DFT results

At the optB88-vdW level, Ag4Pd2InSb [Immm] (remark: doubtful: it includes the strain energy of another functional's geometry) shows a ΔH_mix relative to Ag6InSb (I4/mmm) and Pd6InSb (I4/mmm) of -47.95 meV/atom.

According to LC-ωPBE, neutral P_{Al} (site 1 of 2) in orthorhombic Ga4Al3P7 [Imm2, orthorhombic] (28-atom cell) has a theoretical HOMO-LUMO gap of 3.566 eV.

According to DFT (r2SCAN), a vanadium substitutional on tantalum in tetragonal Cs2TaClBr5 [I4mm, tetragonal] (1 in 4) has a unit-cell edge length a of 7.709 angstrom, a lattice parameter c of 10.68 angstrom, an average distance from the dopant site to its 6 nearest neighbors of 2.578 angstrom and an atomic volume change ΔΩ/Ω0 of 1.071 %.

According to DFT-PBEsol, rhombohedral PtNi3(11-20) [R-3m, rhombohedral] (5.2 Å film) has a DOS near EF (about ±0.2 eV) of 1.878 states/eV per atom, a spin polarization near the Fermi level of -81.82 % and a highest spin moment of any atom of 0.841 μ_B.

According to DFT-PBEsol, neutral V_{Ba} (site 1 of 4) in triclinic Ba8SrPt4 [P-1, triclinic] (26-atom cell, from the pure elements) has an energy of formation of 2.60 eV.

At the DFT (r2SCAN) level, the (001) surface of LaBiO4 [C2/c] (10.3 Å film) shows a surface energy per unit area of 1.04 J m-2.

According to DFT-PBEsol, orthorhombic SiGe [Pmma, orthorhombic] has a V/N of 21.3 A^3/atom.

At the DFT (r2SCAN) level, Mn_{Ni} (site 3 of 3) in hexagonal WNi7 [P-6m2, hexagonal] (1 in 21) shows a unit-cell edge length a of 5.022 angstrom, a lattice parameter c of 4.100 angstrom and an average distance from the dopant site to its 12 nearest neighbors of 2.529 angstrom.

At the DFT-PBEsol level, neutral Ga_{i} in tetragonal InGa2Al3P6 [P-4m2, tetragonal] (24-atom cell, from the pure elements) (remark: doubtful: the cell isn't fully relaxed) shows an energy of formation of 2.77 eV.

At the DFT (r2SCAN) level, Se_{Br} (4-fold site) in monoclinic Cs2Li3Br5 [C2/m, monoclinic] (1 in 15) shows an energy of substitution of 2.75 eV.

According to DFT-PBEsol, trigonal Hf4CN3(10-10) [P-3m1, trigonal] (5.5 Å film) has a DOS near EF (about ±0.2 eV) of 0.638 states/eV per atom.

At the hybrid DFT (HSE06) level, orthorhombic cadmium(II) selenide(100) [Pmmn, orthorhombic] (6.5 Å film) shows a mean nearest-neighbour (NN) spacing of 2.615 angstrom, a separation of the film's two opposite outermost atomic planes of 4.651 angstrom and a shortest nearest-neighbor distance of 2.580 angstrom.

According to hybrid DFT (HSE06), tetragonal BeZn3S4(100) [I-42m, tetragonal] (13.1 Å film) has a mean nearest-neighbour (NN) spacing of 2.165 angstrom, a separation of the film's two opposite outermost atomic planes of 13.55 angstrom and a shortest nearest-neighbor distance of 2.011 angstrom.

At the hybrid DFT (HSE06) level, tetragonal WSi2C3(100) [I-4m2, tetragonal] (7.8 Å film) (remark: doubtful) shows a work function Φ of 4.95 eV.

According to DFT (LDA), Co_{Ge} in monoclinic yttrium oxyorthogermanate [C2/c, monoclinic] (1 in 4) has a total magnetic moment per cell of 5 μ_B and a highest spin moment of any atom of 2.978 μ_B.

At the hybrid DFT (HSE06) level, rhombohedral CoNi2Al2(10-11) [R-3m, rhombohedral] (9.1 Å film) (remark: doubtful: it includes the strain energy of another functional's geometry) shows a surface energy per unit area of 1.56 J m-2.

At the hybrid DFT (HSE06) level, the (11-20) surface of MgBeZnTe3 [P3m1] (10.6 Å film) shows a theoretical VBM–CBM gap of 2.73 eV.

At the MACE-MPA-0+D3(BJ) (machine-learned potential) level, trigonal HgGaTeI [P3m1, trigonal] shows a V/N of 32.5 A^3/atom.

At the hybrid DFT (HSE06) level, a (010) film of Fe2PVO7 (about 8 Å thick ({11-20} on the underlying hexagonal axes), with Se for the outermost O) shows a highest spin moment of any atom of 3.503 μ_B.

According to DFT (LDA), trigonal Si6Ge5C [P31m, trigonal] has an E_form of 0.08 eV atom⁻¹.

According to DFT-PBEsol, Mn_{Ga} (site 3 of 4) in monoclinic InGa4N5 [Cm, monoclinic] (1 in 12) has an energy of substitution of 1.83 eV.

At the DFT (r2SCAN) level, orthorhombic MgHf2In3 [Cmmm, orthorhombic] shows a unit-cell edge length a of 4.198 angstrom, a lattice parameter b of 13.66 angstrom, a lattice parameter c of 4.458 angstrom, a ρ of 9.424 g/cm3, a mean nearest-neighbour (NN) spacing of 3.053 angstrom and a shortest nearest-neighbor distance of 3.036 angstrom.

At the DFT-PBEsol level, monoclinic Ti5Nb [P2/m, monoclinic] (remark: doubtful: it relaxed to a cell whose proportions differ from the given one's by over 8%) shows an incompressibility of 126 GPa.

At the hybrid DFT (HSE06) level, cubic cobalt diselenide(001) [Fd-3m, cubic] (7.2 Å film) (remark: doubtful: it includes the strain energy of another functional's geometry) shows a surface energy per unit area of 0.77 J m-2.